Crystal; Case; Theory; Remark; Result
interstitial hydrogen in amorphous indium silicon zinc oxide (In:Si:Zn = 3:1:2); 145-atom supercell, sample 6; r2SCAN + transition-state theory; "a learned potential made the glass; not checked against measurements"; "ratio of the proton's diffusivity to the deuteron's (at 100 °C) 3.1; ratio of the proton's diffusivity to the deuteron's (at 200 °C) 2.5; ratio of the proton's diffusivity to the deuteron's (at 300 °C) 2.1; ratio of the proton's diffusivity to the deuteron's (at 400 °C) 1.9"
amorphous indium zinc oxide (In:Zn = 2:1 in atomic ratio) with interstitial hydrogen; 168-atom supercell, sample 4; r2SCAN + transition-state theory; "a learned potential made the glass; not checked against measurements"; "ratio of the proton's diffusivity to the deuteron's (at 100 °C) 3.6; ratio of the proton's diffusivity to the deuteron's (at 200 °C) 2.5; ratio of the proton's diffusivity to the deuteron's (at 300 °C) 2.0"